First-principles data

Formula	Space group	System	Functional	Remark	Result	experiment
Zr2NiSi4SbTe	I4mm	-	r2SCAN	-	density 6.15 g/cm³; energy above competing phases 31 meV/atom; cohesive energy 5.01 eV/atom; states at Fermi level 0.16 per eV per atom	-
(201) Zr15Ag2Hg2Sn surface	P42/m	-	r²SCAN+rVV10	-	surface energy 2.08 J/m2	-
Sr2CaF6	I4/mmm	ion: Mn2+, site: Sr	r²SCAN+U, scaled to measurement	-	energy of Mn²⁺'s emission from r2SCAN+U 2.36 eV	-
(01-12) CaMgCdP2 surface	P3m1	-	r2SCAN	-	surface energy 0.82 J/m2	-
Zr3Ta6C8	P-31m	-	r2SCAN	-	formation energy -0.86 eV/atom	-
(110) Mn2NbGa surface	Cmcm	-	r2SCAN	-	work function 4.35 eV	-
CoScO3	Ibca	-	HSE06	-	calculated band gap 2.67 eV	-
PtInSi4P3	P1	-	PBEsol	-	shear modulus 62 GPa; Young's modulus 157 GPa	-
Hg2GeSiAs4	I-4	-	r²SCAN+rVV10	-	density 6.81 g/cm³; energy above competing phases 43 meV/atom; cohesive energy 2.84 eV/atom; states at Fermi level 0.00 per eV per atom	-
Pt8Al	C2/m	-	r2SCAN	-	density 19.46 g/cm³; energy above competing phases 9 meV/atom; cohesive energy 5.76 eV/atom; states at Fermi level 1.06 per eV per atom	-
(0001) CuAu4 surface	R-3m	-	r2SCAN	-	surface energy 0.77 J/m2	Cu0.2Au0.8 (alloy): mean surface energy = 1.14 J/m² (1123 K)
V3(PO4)2	Pca21	-	r²SCAN+U	-	volume 11.6 Å³/atom	-
ZnInI3	Pmma	-	r²SCAN+rVV10	-	volume 36.6 Å³/atom	-
Ni3Ga2Al2	I4/mmm	(112) surface, no spin	r2SCAN	-	surface energy 1.25 J/m2	-
YAl3S6	P-31c	-	r2SCAN	-	calculated band gap 3.61 eV	-
MgZn3Te4	I-42m	interstitial H	r2SCAN	-	binding energy of one added H atom -1.88 eV; volume that one added H atom takes up 14.9 Å³; change of the cell's net moment with one H atom added 1 μB	-
TaNi6Te2	C2/m	no spin	r2SCAN	-	density 9.78 g/cm³; cohesive energy 4.72 eV/atom; states at Fermi level 0.464 per eV per atom	-
Mg8MoSn7Sb16	P-4	-	r²SCAN+rVV10	-	bulk modulus 43 GPa	-
Cu3PO4	P-3m1	-	r2SCAN	-	calculated band gap 0.73 eV	-
(110) BeZnGe2As4 surface	I-4	-	r2SCAN	perhaps lowered by a distortion	surface energy 0.90 J/m2	-
La3GeTe2	Fddd	-	r²SCAN+D4	-	magnetic moment 0.00 μB/atom	-
MnCoRhSb	P4/nmm	-	r2SCAN	-	volume 14.5 Å³/atom	-
Ba3ZnNb32O56	Pm	-	r2SCAN	-	magnetic moment 0.00 μB/atom	-
BeSi3As2	I-4m2	-	HSE06 with spin-orbit coupling	-	excess of the least direct gap over the band gap by HSE06 with spin-orbit coupling 0.00 eV; narrowing of HSE06's band gap by spin-orbit coupling 0.06 eV	-
YRhO3	Pnma	-	r²SCAN+rVV10	-	formation energy -2.51 eV/atom	-
Pt2SnTe3	C2/m	-	r2SCAN	-	bulk modulus 43 GPa	-
Ni(NO3)2	P-1	-	r²SCAN+U+rVV10	-	magnetic moment 0.22 μB/atom	-
KLa12Sn2VO24	R3	-	r2SCAN	-	magnetic moment 0.00 μB/atom	-
(110) ScAlTeO6 surface	P42nm	-	band alignment in G0W0 (on r²SCAN's bands)	-	electron affinity by G0W0 at the most stable face 4.43 eV	-
Mg2SnSe2I2	R-3m	point defect H_i	r²SCAN+rVV10, against HSE06's band edges	-	defect's donor level, below the conduction-band bottom 1.17 eV; defect's acceptor level, above the valence-band top 0.52 eV; defect's deepest level, from the nearer band edge 0.52 eV; formation energy of interstitial H⁺ at the valence-band top 1.44 eV	-
(110) WNiBe surface	Imma	spin polarization neglected	r2SCAN	-	surface energy 3.28 J/m2	-
Be2BPN4	Pc	-	TASK	-	calculated excess of the least direct gap over the band gap in TASK 0.21 eV	-